First-principles data

Calculations on YGaGeO5 in Pbam, No. 55 with HSE06 yield a theoretical least direct gap of 5.33 eV. Calculations on K2CuScCl6 in R3, No. 146 with rev-vdW-DF2 yield a density of 2.57 g/cm³ and an energy above competing phases of 30 meV/atom. Calculations on ZrSiSe in P4/nmm with r2SCAN+rVV10 yield a net moment of 0.00 μB per atom. Calculations on the (011) facet of orthorhombic NiGe with RPBE yield an adsorption energy of H by RPBE of -0.01 eV, an adsorption energy of O by RPBE of 0.78 eV and an adsorption energy of H less that of O by RPBE of -0.78 eV. Calculations on Sr2CdAs2 in Cmc21, No. 36 with r2SCAN yield an energy of formation of -1.15 eV per atom. Calculations on KVTeO5 in P-1, No. 2 with r2SCAN yield a net moment of 0.00 μB per atom. Calculations on β-Li3PO4 in Pmn21, No. 31 with r2SCAN yield a density of 2.51 g/cm³, an energy above competing phases of -151 meV/atom and a cohesive energy of 5.02 eV/atom. When Li3PO4 (Pmn21) is measured, the density is 2.48 g/cm³ (lithiophosphate, X-ray). Calculations on Cd-doped InP (1.2×10¹⁵ cm⁻³) under +0.56% strain with VASP (r2SCAN) yield a binding energy of 42.6 meV, a rms radius of 2.41 nm and a freeze-out temperature of 80.4 K. With r2SCAN+rVV10, we obtain for the (111) surface of HfPd in Pmma a work function of 3.96 eV. Calculations on Mg ZIF with CH3 at position 2 and F at 4 and 5 with our DFT code (PBE-D3) yield a stiffness under even strain of 4.56 GPa, a static permittivity of 2.04 and a density of 0.973 g/cm³. Calculations on La3Ni7B2 in R-3m with r2SCAN yield a density of 8.31 g/cm³, an energy above competing phases of 43 meV/atom, a cohesive energy of 5.09 eV/atom and a states at Fermi level of 0.69 per eV per atom. With r2SCAN with core polarisation, we obtain for diamond NV⁻ (back-site Si, ¹³C abundance 0.53%, ²⁹Si abundance 10%) at strain ε = (0, 0, +1)% a contact coupling a of ¹³C at C1 of 153 MHz. Calculations on KLi2(OH)3 in P21/m, No. 11 with r2SCAN+rVV10 yield a volume of 9.2 Å³ per atom. With r2SCAN+rVV10, we obtain for the (001) facet of ScSiCl in P4/nmm, No. 129 a work function of 3.29 eV. With VASP (PBEsol with hybrid band edges), we obtain for CuGaO2 doped to 10^18 cm⁻³ with sodium, grown at 1100 °C in 10^−2 bar of hydrogen with anion and copper shares of 1 and 0.5 respectively, and subsequently annealed at 400 °C (remark: hydrogen from H2 or its compound with the anion, whichever gives it the lower chemical potential) an acceptor level of 0.452 eV. Calculations on CsCu4Se3 in P4/mmm with r2SCAN yield an energy of formation of -0.46 eV per atom. With r2SCAN, we obtain for MgTeO4 in I41md, No. 109 an energy of formation of -1.73 eV per atom. Calculations on the (11-20) facet of RePd in P-6m2, No. 187 with r2SCAN+rVV10 yield a surface energy of 3.09 J/m². With r2SCAN, we obtain for ZrTa4B10 in P6/mmm a net moment of 0.00 μB per atom. Calculations on MoTeO6 in R-3 with r2SCAN+U yield a net moment of 0.00 μB per atom. Calculations on YbNi4As2 in P42/mnm, No. 136 with r2SCAN yield a density of 9.63 g/cm³, an energy above competing phases of 1 meV/atom, a cohesive energy of 4.37 eV/atom and a states at Fermi level of 0.89 per eV per atom. Calculations on threefold-coordinated F in 2 nm HfO2 on 1 nm SiO2 with a +0.2 V dipole with PBEsol yield an equivalent oxide thickness of 1.45 nm. With r2SCAN+rVV10, we obtain for the (001) facet of TlPb2Cl7 in P21/m, No. 11 a semilocal ionisation energy of 8.21 eV and a semilocal electron affinity of 5.89 eV. Calculations on AgInS2 in Pna21 with r2SCAN+rVV10 yield a density of 4.91 g/cm³, an energy above competing phases of -9 meV/atom and a cohesive energy of 3.54 eV/atom. In experiments on AgInS2 (chalcopyrite, I-42d), the density is 5 g/cm³ (low-temperature form).